With r2SCAN, we obtain for LaCu2AlSn intermetallic (space group No. 129) a La 5d PDOS per atom integrated over occupied states of 2.3, a La 5d-band center vs. EF (occupied states) of -2.14 eV, a La 4f PDOS per atom integrated over occupied states of 0.1, a La 4f-band center vs. EF (occupied states) of -1.68 eV, a Cu 3d PDOS per atom integrated over occupied states of 9.7 and a Cu 3d-band center vs. EF (occupied states) of -3.29 eV.

With r2SCAN, we obtain for CuV2Se4 (copper vanadium selenide) (space group No. 227) a Cu 3d PDOS per atom integrated over occupied states of 9.6, a Cu 3d-band center vs. EF (occupied states) of -2.36 eV, a V 3d PDOS per atom integrated over occupied states of 3.7, a V 3d-band center vs. EF (occupied states) of -1.74 eV, a Se 4p PDOS per atom integrated over occupied states of 4.6 and a Se 4p-band center vs. EF (occupied states) of -3.19 eV.

With r2SCAN, we obtain for Ti6PtTe2 (titanium platinum telluride) (space group No. 189) a Ti 3d PDOS per atom integrated over occupied states of 3.0, a Ti 3d-band center vs. EF (occupied states) of -1.66 eV, a Pt 5d PDOS per atom integrated over occupied states of 8.7, a Pt 5d-band center vs. EF (occupied states) of -4.56 eV, a Te 5s PDOS per atom integrated over occupied states of 1.6 and a Te 5s-band center vs. EF (occupied states) of -13.37 eV.

Calculations on ZnPu2F8 (space group C2/m) with r²SCAN+U yield a Zn 3d PDOS per atom integrated over occupied states of 9.9, a barycentre of the filled part of the Zn 3d band referenced to the valence band edge Ev of -5.59 eV, a Pu 6d PDOS per atom integrated over occupied states of 0.9, a barycentre of the filled part of the Pu 6d band referenced to the valence band edge Ev of -6.06 eV, a Pu 5f PDOS per atom integrated over occupied states of 5.2 and a barycentre of the filled part of the Pu 5f band referenced to the valence band edge Ev of -0.60 eV.